First-principles data

## ordered Zr0.5Hf0.5N (space group Pmmn, no. 59)
PET-OMat-S (machine-learned potential) results
bulk modulus K: 238 GPa